{"compound": "KBa₂Os₃O₁₂", "space_group": "R3̄m, no. 166", "method": "DFT (r2SCAN)", "ΔE_f [eV per atom]": -1.72}
{"compound": "C₁₆H₁₄CaN₂O₄", "space_group": "C2/c, no. 15", "method": "r2SCAN+rVV10", "ΔE_f [eV per atom]": -0.41}
{"compound": "Au₄Al₃", "space_group": "I4/mmm, no. 139", "method": "DFT (r2SCAN)", "ΔE_f [eV per atom]": -0.36}
{"compound": "Tl₃CePu₂S₆", "space_group": "C2/m, no. 12", "method": "r2SCAN+rVV10", "ΔE_f [eV per atom]": -1.57}
{"compound": "TaVGe", "space_group": "Pnma, no. 62", "method": "DFT (r2SCAN)", "ΔE_f [eV per atom]": -0.47}
{"compound": "Ca₁₁Au₄In₉", "space_group": "Cmmm, no. 65", "method": "DFT (r2SCAN)", "ΔE_f [eV per atom]": -0.68}
{"compound": "Sc₅Ni₄Si₆", "space_group": "Immm, no. 71", "method": "DFT (r2SCAN)", "ΔE_f [eV per atom]": -0.88}
{"compound": "Fe₂CrSe₄", "space_group": "Cm, no. 8", "method": "DFT (r2SCAN)", "ΔE_f [eV per atom]": -0.50}
{"compound": "Rb₃Ho₃US₈", "space_group": "R3̄m, no. 166", "method": "r2SCAN+rVV10", "ΔE_f [eV per atom]": -2.10}
{"compound": "NdNiGe3", "space_group": "Cmmm", "method": "DFT (r2SCAN)", "ΔE_f [eV per atom]": -0.63}
{"compound": "Sb₂F₁₃", "space_group": "P1̄, no. 2", "method": "r2SCAN+rVV10", "ΔE_f [eV per atom]": -1.92}
{"compound": "La₅Al", "space_group": "Cmmm, no. 65", "method": "DFT (r2SCAN)", "ΔE_f [eV per atom]": -0.11}
{"compound": "Zr₆RuBi₂", "space_group": "P6̄2m, no. 189", "method": "DFT (r2SCAN)", "ΔE_f [eV per atom]": -0.45}
{"compound": "LuCoGe₂", "space_group": "Cmcm, no. 63", "method": "DFT (r2SCAN)", "ΔE_f [eV per atom]": -0.51}
{"compound": "C12H14N2O8S2", "space_group": "P21/c", "method": "r2SCAN+rVV10", "ΔE_f [eV per atom]": -0.38}
{"compound": "CaRhPd₂Ga₄", "space_group": "R3̄m, no. 166", "method": "DFT (r2SCAN)", "ΔE_f [eV per atom]": -0.63}
{"compound": "AmCm3V4O16", "space_group": "C222", "method": "DFT (r2SCAN)", "ΔE_f [eV per atom]": -3.13}
{"compound": "W₆Mo", "space_group": "R3̄, no. 148", "method": "DFT (r2SCAN)", "ΔE_f [eV per atom]": 0.00}
{"compound": "LuAgSe₂", "space_group": "P3̄m1, no. 164", "method": "DFT (r2SCAN)", "ΔE_f [eV per atom]": -1.35}
{"compound": "YMoF6", "space_group": "R-3", "method": "r2SCAN+U", "ΔE_f [eV per atom]": -3.60}
{"compound": "BaLaSi₂", "space_group": "Cmcm, no. 63", "method": "DFT (r2SCAN)", "ΔE_f [eV per atom]": -0.69}
{"compound": "Ca₄Ir₇As₆", "space_group": "Im3̄m, no. 229", "method": "DFT (r2SCAN)", "ΔE_f [eV per atom]": -0.74}
{"compound": "Ga₂SiF₆", "space_group": "Pnnm, no. 58", "method": "DFT (r2SCAN)", "ΔE_f [eV per atom]": -2.63}
{"compound": "Cu₄AgAl₃", "space_group": "Pmma, no. 51", "method": "DFT (r2SCAN)", "ΔE_f [eV per atom]": -0.16}
{"compound": "GdCrF₆", "space_group": "R3̄, no. 148", "method": "r2SCAN+U", "ΔE_f [eV per atom]": -3.68}
{"compound": "Ba₈Ru₃N₈", "space_group": "C2/m, no. 12", "method": "DFT (r2SCAN)", "ΔE_f [eV per atom]": -0.64}
{"compound": "Cu(BF₄)F", "space_group": "C2/c, no. 15", "method": "r2SCAN+U", "ΔE_f [eV per atom]": -2.57}
{"compound": "CsBa₂UO₅", "space_group": "Immm, no. 71", "method": "r2SCAN+U", "ΔE_f [eV per atom]": -3.09}
{"compound": "MoNi6Pt", "space_group": "Fmmm", "method": "DFT (r2SCAN)", "ΔE_f [eV per atom]": -0.01}
{"compound": "Se", "space_group": "Cc", "method": "r2SCAN+rVV10", "ΔE_f [eV per atom]": 0.14, "experiment": "Se (amorphous): formation enthalpy 5 kJ/mol (relative to trigonal Se)"}
{"compound": "CaTa₆C₃S₆", "space_group": "C2/m, no. 12", "method": "DFT (r2SCAN)", "ΔE_f [eV per atom]": -1.23}
{"compound": "K₂Be₂O₃", "space_group": "P2₁/c, no. 14", "method": "DFT (r2SCAN)", "ΔE_f [eV per atom]": -2.30}